At the HSE06 + one-dimensional multiphonon theory level, the (Si_{N}–B_{Si}) defect complex in β-N4Si3 (space group P63/m, no. 176) (N site with Si coordination number 3 and average bond distance 1.73 Å, supercell moment 1 μB for charge +1, 0 μB for charge 0) (remark: the same atoms are lower as another defect; such values missed their lab check badly, and real capture can be far faster) shows a direct nonradiative multiphonon hole capture cross section at room temperature, initial charge state 0 of 1.4e-17 cm², a direct nonradiative multiphonon hole capture cross section at T = 150 K, initial charge state 0 of 1.8e-17 cm², a direct nonradiative multiphonon hole capture cross section at T = 450 K, initial charge state 0 of 1.4e-17 cm², a direct multiphonon hole capture coefficient at room temperature for the defect in charge state 0 of 1.6e-10 cm³/s and an apparent activation energy Eσ for hole capture at charge 0, from the cross-section near 300 K of 0.00 eV.

According to HSE06 (partly with r²SCAN force constants) + T-matrix and Boltzmann transport, Cr_{C} in 3C-CSi (q = +2, spin moment 2 μB, Cr relaxed off-site into an interstitial-vacancy-like configuration, without phonon-carrier scattering) (remark: the same calculation in r2SCAN missed its lab check on dopants that give free carriers; the defect's scattering is probably a little low; leaves out scattering by the defect's spin or reorientation; may not be converged in the phonon mesh; from a small supercell, whose images affect the defect strongly; the force constants are rough) has a threshold defect concentration (10% decrease in lattice thermal conductivity κ_lat, 300 K) of 1.7e+18 cm^-3 and a threshold defect concentration (50% decrease in lattice thermal conductivity κ_lat, 300 K) of 2.6e+19 cm^-3.

At the PBE0-D3(BJ) on r²SCAN+rVV10 geometries level, the reaction Ge-Se + H2O → Ge-OH + H-Se of one molecule with one Ge-Se bond in a-GeSe2 (attack on the Ge of an GeSe4 unit at one 2.41 Å bond chosen for a low saddle point, leaving Se shared by 2 Ge with a bridging angle of 108°) (remark: barely checked against measurements; a learned potential made the glass; probably about 0.2 eV too low, to judge by coupled cluster on molecules; the highest of 2 saddles) shows a reaction barrier measured from the free molecule and the empty glass of 0.40 eV and a reaction barrier measured from the molecule's most stable state beside the bond of 0.80 eV.

At the HSE06 level, a Ga vacancy with added H near the interface of Al2SiO5 on GaN(0001) (d = 3.5 Å into GaN, interface 1: Ga-polar GaN(0001)/Al2SiO5) (remark: one site in one model; not checked against measurements) shows a binding energy (bound if positive) versus interstitial H at a depth of 5.1 Å in GaN, Fermi energy at the CBM of GaN of 3.69 eV.

According to optB88-vdW on rev-vdW-DF2 geometries, an ordered monolayer of the alkyne C12H5F17 (R-C≡CH → RCC* + ½ H2, R = 1H,1H,2H,2H-perfluorodecyl) on bare Co(0001) (2.72 molecules per nm², 1 per cell) (remark: not checked against measurements; noisy by about 0.05 eV) has a bare-substrate work function of 5.23 eV.

At the r2SCAN level, the (Zr_{Y}–Si_{Y}) defect complex in cubic O3Y2 (space group Ia-3, no. 206) (charge -2, on the Y site with 6 O at 2.25 to 2.33 Å and the Y site with 6 O at 2.28 Å, atom: O with 1 Zr at 1.95 Å and 2 Y at 2.19 to 2.35 Å, 2.0 Å from the defect) shows a net Bader charge on O in the ground state of -1.35 e and a Δq_Bader(O) relative to the pristine bulk of 0.12 e.

According to DD-PBE0 on HSE06 geometries, the (N_{O}–Hf_{Si}) defect complex in alpha-quartz O2Si (charge +2, spin 1/2, about C1 symmetry, nucleus: Si with 3 O at 1.58 to 1.70 Å and 1 N at 1.80 Å, 1.8 Å from the atom with the most spin) (remark: the isotropic part lacks core polarization) has an isotropic part of the ²⁹Si hyperfine tensor of 19.7 MHz and an axial component b of the ²⁹Si hyperfine tensor (A∥ = a + 2b) of -1.58 MHz.

At the TASK level, V_O near the a-SiO2/β-Ga2O3(-201) interface (site with 4 Ga nearest neighbours, 6.1 Å into β-Ga2O3 from interface 1) (remark: one site in one model; a metastable level in HSE06; the same calculation in HSE06 missed its lab check) shows a charge transition level (CTL) +1/0 with the β-Ga2O3 VBM set to zero of 2.07 eV.

At the rev-vdW-DF2 level, an ordered monolayer of the sulfonic acid C4H10O3S (R-SO3H → RSO3* + ½ H2, R = butyl) on bare Cu(100) (5.26 molecules per nm², 2 per cell) (remark: this kind of calculation missed its lab check; such changes were mostly too negative) shows a work function difference (coated minus uncoated) of -0.58 eV.

At the HSE06 level, Br_{O} in O3W (space group P21/c, no. 14) (site 4e (2 × W, mean bond length 1.97 Å)) (remark: a lower state may be missing; an unsure finite-size correction; the carriers may be the host's own; a charge may not be stable; the host's gap is unsure; this method missed its lab check) shows a (5+/6+) level relative to the valence band maximum of 0.54 eV and a (5+/6+) level's depth below the conduction band minimum of 2.63 eV.

At the HSE06 ΔSCF level, a Ga atom (bonded to 3 O at 1.85 to 1.94 Å and 2 Zn at 2.74 to 2.79 Å; 1.6 Å from the defect's centre; 2.8 Å into the amorphous InGaZnO4 from the interface) at an O vacancy (charge 0; 2.2 Å into the amorphous InGaZnO4 from the interface) in a stack of all-amorphous SiO2-on-InGaZnO4 stack (remark: atoms' shifts narrowly missed their lab check; one small model of the interface) shows a XPS binding-energy shift of Ga 2p from the same atom's defect-free value of 0.02 eV.

According to HSE06 at r²SCAN's lattice, C_{As} in zincblende AlAs (space group F-43m, no. 216) (charge -1, Td symmetry, local vibrational mode: the 2nd highest of 4, mostly of atoms other than the defect's C, 3-fold degenerate, in a phonon gap) (remark: its lab check passed, but had no case like this) has a harmonic frequency calculated in the 64-atom host supercell with one k-point of 312 cm⁻¹.

At the RPBE//rev-vdW-DF2 level, CHCHCC on η2-CuAl(001) with mixed Al/Cu termination (cell axes ordered b < c < a) (remark: the same calculation in rev-vdW-DF2 missed its lab check) shows a formation energy with CH4(g) and H2(g) as reference states of 7.02 eV.

At the PBEsol ΔSCF on r²SCAN geometries level, an O atom (bonded to 2 Zr at 2.13 to 2.31 Å and 2 Hf at 2.17 to 2.30 Å; 3.5 Å from the defect's centre; 4.1 Å into the orthorhombic Hf0.5Zr0.5O2 from the electrode's outer plane that the polarization points away from) at interstitial H (1.5 Å into the orthorhombic Hf0.5Zr0.5O2 from the electrode's outer plane that the polarization points away from) in a stack of orthorhombic Hf0.5Zr0.5O2 between W(001) electrodes (remark: atoms' shifts narrowly missed their lab check; one small model of the interface; the shift's zero is unsure by a few tenths of an eV) shows an oxygen 1s binding-energy shift relative to the mean line of defect-free orthorhombic Hf0.5Zr0.5O2 atoms 3 to 5.5 Å from the metal of -0.06 eV, an initial-state part of the O 1s shift (relative to the mean line 3 to 5.5 Å from the metal in the orthorhombic Hf0.5Zr0.5O2 without the defect) of 0.03 eV and a final-state (screening) part of the O 1s shift (relative to the mean line 3 to 5.5 Å from the metal in the orthorhombic Hf0.5Zr0.5O2 without the defect) of -0.09 eV.

According to r2SCAN, GeTe (space group R3m) (polar rhombohedral structure, in hydrostatic tension) has a min. phonon freq. (3.5% avg. linear strain, small-supercell q-points, excl. Γ acoustic modes, imaginary if < 0) of 1.10 THz.

According to DD-PBE0 on HSE06 geometries, Mn_{Ti} in anatase O2Ti (defect charge -1, total spin 2, point group approx. D2d) has a net unpaired spin on all manganese atoms combined of 3.67 electrons, a net unpaired spin on all oxygen atoms combined of 0.17 electrons and a net unpaired spin on all titanium atoms combined of 0.17 electrons.

At the RPBE//rev-vdW-DF2 level, scission of surface-bound CHCCH into surface-bound CHC and CH on the Hf/N termination of HfN(100) (remark: the saddle is mainly another motion than the bond's breaking) shows a transition-state energy relative to the adsorbed reactant of 2.49 eV.

According to HSE06, an O vacancy with 2 F atoms added near the interface between orthorhombic Hf0.5Zr0.5O2(100) and amorphous SiO2 (z = 1.9 Å into amorphous SiO2, with z = 0 at interface 1) (remark: one site in one model; not checked against measurements) has an Eb relative to 2 free F atoms (positive if bound), at fixed charge q = 0 of 8.96 eV, a binding energy (positive if bound) relative to 2 free F atoms (Fermi level at mid-gap of orthorhombic Hf0.5Zr0.5O2) of 8.96 eV and a binding energy (positive if bound) relative to 2 free F atoms (Fermi level at the CBM of orthorhombic Hf0.5Zr0.5O2) of 8.96 eV.

According to HSE06 on r²SCAN geometries, heavily Cd-doped GaAlAs2 (P-4m2) with 6.25% substitution on the Al sublattice (6.8×10²⁰ cm⁻³) (ordered alloy, periodic dopants in charge state q = 0, undoped lattice parameters from r2SCAN, w/o SOC) (remark: this method missed its lab check) has an optical effective mass along c of the undoped host in the rigid-band approximation at the same hole concentration of 0.467 m_e and an optical effective mass perpendicular to the c axis of the undoped host in the rigid-band approximation at the same hole concentration of 0.471 m_e.

At the TASK on r²SCAN geometries level, F-43m InP containing 6.1×10²⁰ cm⁻³ of Mn_In defects (3.12% of In sites) (neutral-dopant supercell, cell held at the pristine r2SCAN+rVV10 lattice, point symmetry -43m at the site, spin-orbit coupling omitted) (remark: not checked against measurements) shows a depth of the Fermi level below the VBM of 0.095 eV and an EC − EF of 1.915 eV.

According to r2SCAN, In2O3 (space group Ia-3, no. 206) (C-type structure, [11-1] shear on the (011) plane, all other stress components zero) (remark: on a k-mesh that may miss the band edges) has a calculated E_gap (shear strain = 0%) of 1.65 eV, a calculated E_gap (shear strain = 1.4%) of 1.65 eV, a calculated E_gap (shear strain = 3.5%) of 1.63 eV, a calculated E_gap (shear strain = 7%) of 1.56 eV, a calculated E_gap (shear strain = 10.5%) of 1.47 eV and a calculated E_gap (shear strain = 14%) of 1.37 eV.

According to rev-vdW-DF2//r²SCAN+rVV10, the reaction Ti(NMe2)4 → Ti(NMe2)3* + NMe2* (dissociative adsorption) on bare Ge(100), with buckled dimers (p(2×2)) (1.28 nm² cell) (remark: not checked against measurements; a more strongly bound state lies off this path) has an E_ads of the unreacted molecule (negative = bound) of -1.40 eV.

According to r2SCAN, hydrogen interstitial near the heterointerface of an amorphous La2O3 film on amorphous SiO2 (interface 2, depth 3.0 Å into a-La2O3, CN(La) = 1 and CN(O) = 1 for charge +1, CN(La) = 3 for charge -1) (remark: one site in one model; the H stays a proton, with its electrons on the stack's own atoms; not converged with the cell's size; its depth differs with its charge; the same calculation in HSE06 missed its lab check) has an effective electron correlation energy, U_eff, of the defect in charge state 0 of -3.45 eV.

According to HSE06, a Hf atom (bonded to 7 O at 2.01 to 2.71 Å; 2.7 Å from the defect's centre; 3.9 Å into the amorphous HfO2 from the interface) at interstitial H (charge +1; 1.8 Å into the amorphous HfO2 from the interface) in a stack of amorphous HfO2 on amorphous InGaZn4O7 (remark: one small model of the interface) has an IAO-derived net atomic charge q(Hf) in the ground state of 1.60 e.